Computed values

Formula  Symmetry  System  Theory  Remark  Result
Mn8N  Fm-3m  O substituting for N, 1 in 4  r2SCAN  doubtful: the cells may be in different spin or electronic states, so their differences needn't come from the stated change  density of states within about 0.4 eV of the Fermi level 0.730 states/eV per atom; spin polarisation near the Fermi level 6.02 %; net spin moment of the cell 10.85 μB; largest spin moment on one atom 3.667 μB
La8As3NS3  R-3m  -  r2SCAN  -  density of states within about 0.4 eV of the Fermi level 0.613 states/eV per atom
Fe6CSi2  P-62m  In substituting for Si, sublattice concentration 1/6  PBEsol  -  density of states within about 0.4 eV of the Fermi level 0.791 states/eV per atom; spin polarisation near the Fermi level -47.95 %; net spin moment of the cell 34.25 μB; largest spin moment on one atom 2.171 μB
Y6PbGe3Si4  P1  -  r2SCAN  -  density of states within about 0.4 eV of the Fermi level 0.407 states/eV per atom; energy of mixing from Y3Ge2Si2 and Y3Pb2Si2 in the C2/m structure 16.13 meV/atom